Calculated properties

[BEEF-vdW on rescaled rev-vdW-DF2 geometries] C penetration into γ-TiAl through its Al-terminated (110) surface, indices of the four-atom cell, 1.5 C atoms/nm², from its most stable site on the surface to that up to 2.15 Å deep (remark: not checked against measurements): overall barrier (without zero-point energy) = 1.40 eV
[RPBE//r2SCAN+rVV10] six-coordinate site of α-AlF3(01-12), ligand transfer F* + Al(C2H5)3 → C2H5* + AlF(C2H5)2, which hands C2H5 to a top Al atom (originally bonded to 6 F), 1.92 nm² cell (remark: r2SCAN+rVV10 missed its lab check on barriers; a higher saddle may lie on the way; a lower path may exist; a more strongly bound state lies off this path; the product has a lower form): overall barrier (largest rise from any state to a later one, desorption included) = 1.29 eV